{"compound": "TaSi2", "space_group": "P3112", "system": "Au replacing Ta (Au_Ta), substituted fraction x = 1/9", "method": "AM05", "remark": "doubtful: it includes the strain energy of another functional's geometry", "substitution energy [eV]": 3.68}
{"compound": "chalcopyrite CuBSe2", "method": "mBJ", "calculated maximum bandgap in the neighbourhood of the Fermi energy [eV]": 1.978, "calculated energy separation between the highest filled and lowest empty states [eV]": 1.978}